At the hybrid DFT (HSE06) level, a tetragonal Ti5Ru4Pd(101) slab (space group P4/mmm, #123) (9.0 Å thin film) shows a vacuum work function of 3.76 eV.
At the WC level, a neutral Ag vacancy (site 1 of 2) in Ba5Ag2Sn (space group Fmmm) (32-atom cell) shows a N(E) within ~0.4 eV of EF of 0.910 states/eV per atom.
According to DFT (r2SCAN), a V_N^0 center (site 2 of 3) in trigonal Ta2Nb3C2N3 (space group P3m1, #156) (40-atom host supercell) has a N(E) within ~0.4 eV of EF of 0.411 states/eV per atom.
At the optB88-vdW level, monoclinic La3In2Ga2 (space group C2/m, #12) shows a N(E) within ~0.2 eV of EF of 0.804 states/eV per atom.
At the DFT (r2SCAN) level, a cubic Cs2KCrBr6(110) slab (space group Fm-3m, #225) (15.7 Å thin film) shows an E_vac − E_VBM of 6.07 eV.
At the DFT (r2SCAN) level, a C_O center (site 6 of 7) in monoclinic BaMn3O6 (space group C2/m, #12) (1 out of 24) (remark: not the ground state) shows a N(E) within ~0.4 eV of EF of 0.115 states/eV per atom, a spin polarisation in the vicinity of the Fermi level of 97.35 %, a total spin magnetic moment of the cell of 42 Bohr magnetons and a max. atomic spin moment ms of 3.395 Bohr magnetons.
According to DFT (r2SCAN), a rhombohedral Pd3Ge4(11-20) slab (space group R-3m, #166) (7.9 Å thin film) has a calculated electronic band gap of 0.00 eV.
At the PET-OMAD-S (machine-learned potential) level, a Sb_Ge center (site 12 of 13) in triclinic SnGe13 (space group P1, #1) (1 out of 26) shows a substitutional energy of 0.58 eV.
At the DFT (PBEsol) level, a Se_N center in rhombohedral Zr3TiN (space group R-3m, #166) (1 out of 7) shows a N(E) within ~0.4 eV of EF of 0.910 states/eV per atom.
According to SCAN+rVV10, VIr3 (space group Pm-3m) has a N(E) within ~0.4 eV of EF of 0.572 states/eV per atom.
According to hybrid DFT (HSE06), a neutral Cd-on-Zn antisite (site 3 of 3) in Cd3Hg2Zn3S8 (space group P3m1) (48-atom cell) has an average outward movement of the atoms coordinating the defect site of 0.149 Å and a maximum host-atom displacement of 0.155 Å.
According to MACE-MPA-0 (machine-learned potential), tetragonal Hf4CN (space group I-4m2, #119) has a volume of 15.9 Å3/atom.
At the DFT (r2SCAN) level, Ba4TeSeI2 (space group Cmmm) shows a calculated electronic band gap of 0.00 eV.
At the SevenNet-l3i5 (machine-learned potential) level, tetragonal RuIr5Ga4 (space group P4/mmm, #123) shows a VRH shear modulus G of 50.64 GPa, a VRH Young's modulus of 142.4 GPa, an elastic stiffness constant C11 of 341.3 GPa, an elastic stiffness constant C12 of 205.2 GPa, an elastic stiffness constant C13 of 224.9 GPa and an elastic stiffness constant C33 of 296.5 GPa.
At the HISS level, a (110) thin film of SrCaAuAg (around 8 Å in thickness) shows a calculated electronic band gap of 0.00 eV.
At the hybrid DFT (HSE06) level, orthorhombic Y7Ni2Se2 (space group Imm2, #44) shows a volume of 24.8 Å3/atom.
At the HISS level, a trigonal PdTl2F6(10-10) slab (space group P-3m1, #164) (10.2 Å thin film) shows an E_vac − E_VBM of 8.42 eV.
At the BEEF-vdW level, a Ru_Nb^0 center in tetragonal Y3NbRu4 (space group P4/mmm, #123) (32-atom host supercell) shows a N(E) within ~0.4 eV of EF of 0.725 states/eV per atom.
At the rVV10 level, a 2D sheet of monoclinic CdSn2O2Br2 (space group C2/m, #12) (3-layer) shows a cleaving energy of 0.38 J/m^2.
At the r²SCAN+rVV10 level, a Zn_Ni center (next to 4 Al and 8 Ni) in orthorhombic Ni5Al3 (space group Cmmm, #65) (1 out of 20) shows a N(E) within ~0.4 eV of EF of 0.464 states/eV per atom.
According to GW (G0W0 from PBEsol), rock-salt TiC (space group Fm-3m) has a N(E) within ~0.4 eV of EF of 0.098 states/eV per atom.
At the vdW-DF-cx level, a V_Hf^0 center (7-fold site) in hexagonal Hf5CuSb3 (space group P63/mcm, #193) (vs. pure elements, 36 atoms/cell) (remark: doubtful: it includes the strain energy of another functional's geometry) shows a defect formation enthalpy ΔHf of 1.76 eV.
According to PBEsol+D3(BJ), a 2D sheet of LiAlP2S6 has an E_vac − E_CBM of 3.66 eV.
According to hybrid DFT (HSE06), a hexagonal KYO2(11-20) slab (space group P63/mmc, #194) (5.1 Å thin film) has an E_vac − E_VBM of 3.73 eV.